Computed values

r²SCAN run on Si dangling bond (backed by two Si and one Ge) with added H near the interface of HfO2/SiO2 on Si0.5Ge0.5(001) strained to Si, interface 4: lower (001) face of Si₀.₅Ge₀.₅ abutting SiO₂, 0.6 Å into Si₀.₅Ge₀.₅ (remark: one site in one model; this method missed its lab check) finished: Si–H interatomic distance, q = 0 = 1.476 Å, harmonic Si-H stretching-mode wavenumber (q = 0) = 2280 cm-1, anharmonic ν(Si-H), q = 0 = 2222 cm-1, harmonic ν(Si-D) at q = 0 = 1640 cm-1, anharmonically corrected Si-D stretch wavenumber for charge state 0 = 1610 cm-1
r²SCAN run on near-interface Si dangling bond (three Si–C back bonds) in SiO₂/4H-SiC(11̄00) after H addition, depth 0.3 Å in 4H-SiC, interface 1 (remark: one site in one model; this method missed its lab check) finished: Si–H interatomic distance, q = 0 = 1.478 Å, harmonic Si-H stretching-mode wavenumber (q = 0) = 2248 cm-1, anharmonic ν(Si-H), q = 0 = 2183 cm-1, harmonic ν(Si-D) at q = 0 = 1618 cm-1, anharmonically corrected Si-D stretch wavenumber for charge state 0 = 1584 cm-1